r2SCAN+SOC run on AlY4Cl5 (P-1, no. 2), neutral point defect Al(i), 30-atom supercell, elemental reference states (remark: doubtful: it includes the strain energy of another functional's geometry) finished: formation energy = 1.16 eV
PBEsol run on NiPtCoFe (R3m, no. 160), (11-20) surface plane, 5.2 Å thick film finished: work function = 4.71 eV
PBEsol run on MnMg13 (C2/m, no. 12), (1 1 0) surface plane, 14.2 Å thick film (remark: not the ground state) finished: net magnetic moment = 0.20 μB per atom
r2SCAN run on ZrBaO3 (I4/mcm, no. 140), point defect Ca(Zr), doped with 25% calcium finished: net spin moment of the cell = 2 μB, largest spin moment on one atom = 0.338 μB
HSE06 run on Pd3CuIr4 (C222, no. 21) finished: volume = 13.9 Å³ per atom
rev-vdW-DF2 run on AlIr3V2 (P4/mmm, no. 123), point defect Ge(Al), site fraction 1/4 (remark: doubtful: it includes the strain energy of another functional's geometry) finished: substitution energy = 1.87 eV
HSE06 run on RuCs2Cl6 (Fm-3m, no. 225) (remark: doubtful) finished: calculated widest gap near the Fermi level = 1.838 eV
r2SCAN+rVV10 run on Sc6AgTe2 (P-62m), (10-10) surface, 13.5 Å film finished: surface energy = 1.14 J/m²
BEEF-vdW run on ScAgGa (Immm) (remark: doubtful: it includes the strain energy of another functional's geometry) finished: formation energy = -0.35 eV per atom
HISS run on Mn2Fe3Al3 (Immm) finished: calculated band gap = 0.00 eV
PBEsol run on Ru4Cr9 (R-3m, no. 166) finished: density of states within about 0.4 eV of the Fermi level = 1.072 states/eV per atom
PBEsol+DMFT run on Al8Cr4Lu (I4/mmm, no. 139), neutral point defect Lu(Al) (12-fold site), 26-atom host supercell finished: largest lasting moment of a d shell in the paramagnet = 0.736 μB, largest instantaneous moment of a d shell = 2.145 μB
PBEsol run on cubic FeSrO3, point defect Hf(Sr), site fraction 1/7 finished: density of states within about 0.4 eV of the Fermi level = 0.340 states/eV per atom, spin polarisation near the Fermi level = -46.33 %, net spin moment of the cell = 22.26 μB, largest spin moment on one atom = 2.657 μB
r2SCAN+rVV10 run on CoFeTe4 (P2/m, no. 10) finished: net magnetic moment = 0.31 μB per atom
r2SCAN run on Ga2Au2Y (I4/mmm, no. 139), point defect Li(Ga), site fraction 1/10 finished: density of states within about 0.4 eV of the Fermi level = 0.431 states/eV per atom
r2SCAN run on Hf3ZrRe8 (P3m1) finished: density of states within about 0.4 eV of the Fermi level = 0.802 states/eV per atom, energy of mixing from HfRe2 and ZrRe2 in the P63/mmc structure = 0.302 meV/atom
PET-MAD-S 1.6 (machine-learned potential) run on SnSi7C8 (C2, no. 5), point defect B(C) (site 1 of 4), site fraction 1/24 finished: substitution energy = 1.82 eV
HSE06 run on Cu9PdRh2 (P4/mmm, no. 123), point defect Au(Cu) (site 3 of 4), site fraction 1/36 finished: density of states within about 0.4 eV of the Fermi level = 0.425 states/eV per atom
rigid-ion Morse (force field) run on TiSiO4 (P2_1/c, no. 14), (0 1 0) surface plane, 8.8 Å thick film finished: surface energy = 1.61 J/m²
PBEsol run on RuTiO3 (P2_1/m, no. 11) finished: bulk modulus = 123 GPa
r2SCAN run on RuCu3Ni5 (Imm2) finished: volume = 11.3 Å³ per atom
WC run on Rh4ZrLa2Sb3 (P-4m2, no. 115), neutral point defect V(Sb) (4-fold site), 30-atom host supercell finished: density of states within about 0.4 eV of the Fermi level = 0.745 states/eV per atom
PET-OMAD-S (machine-learned potential) run on Sn3Ge3Si10 (Cm, no. 8), point defect As(Ge) (site 1 of 3), site fraction 1/6 finished: substitution energy = 0.12 eV
r2SCAN+SOC run on Pt6RhRu (P4/mmm, no. 123), neutral point defect C(i), 32-atom host supercell finished: density of states within about 0.4 eV of the Fermi level = 1.249 states/eV per atom